First-principles data

[r2SCAN+rVV10] In₂Rh₂Cs in P4/nmm: ΔH_f = -0.19 eV atom⁻¹
[r2SCAN] SnFeTa in F4̄3m: magnetic moment = 0.33 Bohr magnetons per atom
[r2SCAN] Li8Ti12B32F in R-3m: compression modulus = 119 GPa
[r2SCAN+rVV10] Ti2MoHg in Fm-3m: computed band gap E_g = 0.00 eV
[r2SCAN] Au₁₁AgCu₁₀Pd₂ in P4/mmm: modulus of rigidity = 31 GPa, modulus of elasticity in tension = 88 GPa
[HSE06] gallium antimonate in P2₁2₁2: computed band gap E_g = 3.41 eV
[LDA] 4H-gallium arsenide in P6₃mc, (112̄0) slab: ionization potential (IP) = 5.21 eV; vs expt.: GaAs (F-43m): ionisation energy 5.56 eV
[r2SCAN] Ga₆In₆IrLa₄ in Im3̄m: atomic volume = 23.2 Å3/atom
[LDA] AgCo₄Sb₁₂ in Im3̄: ΔH_f = -0.17 eV atom⁻¹
[r2SCAN] RbSr2NCl2 in P-3m1: high-frequency dielectric constant ε_∞ (r2SCAN) = 3.63
[HSE06] WNb₂Ti₃O₁₄ in P2₁/m: computed band gap E_g = 2.69 eV
[HSE06] ScMg₂Sr₂LiN₄ in P2₁/m: computed lowest direct bandgap = 3.30 eV, computed fundamental gap including spin–orbit effects = 3.12 eV
[r2SCAN] UDyO₄ in Fd3̄m: atomic volume = 12.7 Å3/atom
[RPBE] Au₃PdMo₇V in C2/m, (001) slab: hydrogen adsorption energy calculated with the RPBE functional = 0.14 eV, energy of adsorption of CO (GGA-RPBE) = -0.78 eV, E_ads(H) − E_ads(CO) (RPBE) = 0.92 eV
[r2SCAN+rVV10] In₂CaTeSe₆ in C2/m: magnetic moment = 0.00 Bohr magnetons per atom
[r2SCAN] Nb₁₅Cu₂Ba₁₀Rb₃O₅₀ in P2/m: compression modulus = 98 GPa
[HSE06 (on a learned potential's structures, which DFT didn't relax again where its forces were small, with any size correction from that potential's own relaxations, and in HSE06's lattice)] Al₃CoO₆ in Ia3̄, ion: Cu, by: interstitial, directions: 1: HSE06-calculated migration energy E_m of Cu_i along the easiest route = 1.61 eV
[r2SCAN+rVV10] Ga3Ge in Fm-3m (remark: with most of the surface rearranged): Wulff shape elongation = 1, degree of flatness of the equilibrium particle shape = 1, weighted surface energy of the Wulff shape = 0.34 J m-2, nanoparticle formation energy (size 5 nm) = 0.299 eV atom⁻¹, sphericity of the equilibrium crystal shape = 0.96
[r2SCAN] ZnBa₂O₂Cl₂ in Cmce: theoretical density = 5.04 g cm⁻³, decomposition energy ΔE_d (compound minus competing phases) = 17 meV per atom, cohesive energy per atom = 4.54 eV atom⁻¹
[RPBE] Cu₂Fe₂Si in Cmcm, (010) slab: hydrogen adsorption energy calculated with the RPBE functional = -0.19 eV, energy of adsorption of CH₃ (GGA-RPBE) = 1.13 eV, E_ads(H) − E_ads(CH₃) (RPBE) = -1.32 eV
[r2SCAN] NdSmAl2O6 in R32: compression modulus = 209 GPa
[r2SCANh] SnCa₂AsS₆O₂₄ in R3: ΔH_f = -1.70 eV atom⁻¹
[PBEsol] Rb3Lu2Sc7Te12 in C2/m: magnetic moment = 0.00 Bohr magnetons per atom
[HSE06+D3] aluminum monotelluride in P6₃/mmc: computed band gap E_g = 1.12 eV